At the r2SCAN meta-GGA level, orthorhombic Hf2ZrCu4Si4 [Immm] shows an average Bader volume of Hf of 13.5 Å3, an average Bader volume of Zr of 14.5 Å3, an average Bader volume of Cu of 13.0 Å3 and an average Bader volume of Si of 16.8 Å3.

According to r2SCAN meta-GGA, orthorhombic LaPdGeSi [Cmcm] has an average Bader volume of La of 22.0 Å3, an average Bader volume of Pd of 20.5 Å3, an average Bader volume of Ge of 23.9 Å3 and an average Bader volume of Si of 15.0 Å3.

According to r2SCAN meta-GGA, tetragonal V5Pt4Ga [P4/mmm] has an average Bader volume of V of 10.3 Å3, an average Bader volume of Pt of 18.6 Å3 and an average Bader volume of Ga of 16.6 Å3.

According to r2SCAN meta-GGA, orthorhombic La2Mg4RuIr [Amm2] has an average Bader volume of La of 26.0 Å3, an average Bader volume of Mg of 11.4 Å3, an average Bader volume of Ru of 43.0 Å3 and an average Bader volume of Ir of 44.1 Å3.

At the r²SCAN+U level, cubic K2FeNpO6 [Fm-3m] shows an average Bader volume of K of 16.2 Å3, an average Bader volume of Fe of 7.7 Å3, an average Bader volume of Np of 13.0 Å3 and an average Bader volume of O of 13.3 Å3.

According to r2SCAN meta-GGA, rhombohedral Zr2Zn15Al2 [R-3m] has an average Bader volume of Zr of 16.8 Å3, an average Bader volume of Zn of 14.8 Å3 and an average Bader volume of Al of 14.0 Å3.

According to r2SCAN meta-GGA, Ca2Rh3IrSn4 [P-4m2] has an average Bader volume of Ca of 14.5 Å3, an average Bader volume of Rh of 24.0 Å3, an average Bader volume of Ir of 25.3 Å3 and an average Bader volume of Sn of 21.7 Å3.

According to r2SCAN meta-GGA, orthorhombic NbCoRhIr [Pmmm] has an average Bader volume of Nb of 11.7 Å3, an average Bader volume of Co of 11.1 Å3, an average Bader volume of Rh of 15.4 Å3 and an average Bader volume of Ir of 17.8 Å3.

According to r2SCAN meta-GGA, monoclinic Na2MgSn2S6 [C2/m] has an average Bader volume of Na of 9.6 Å3, an average Bader volume of Mg of 5.8 Å3, an average Bader volume of Sn of 14.3 Å3 and an average Bader volume of S of 31.5 Å3.

At the r²SCAN+U level, Ca2TiTaO6 [P21/m] shows an average Bader volume of Ca of 11.5 Å3, an average Bader volume of Ti of 8.1 Å3, an average Bader volume of Ta of 8.8 Å3 and an average Bader volume of O of 13.2 Å3.

According to r2SCAN meta-GGA, Sc6NiRh5 [Immm] has an average Bader volume of Sc of 10.2 Å3, an average Bader volume of Ni of 19.2 Å3 and an average Bader volume of Rh of 23.3 Å3.

According to r2SCAN meta-GGA, triclinic Sr3Al3N5 [P-1] has an average Bader volume of Sr of 17.5 Å3, an average Bader volume of Al of 4.0 Å3 and an average Bader volume of N of 19.3 Å3.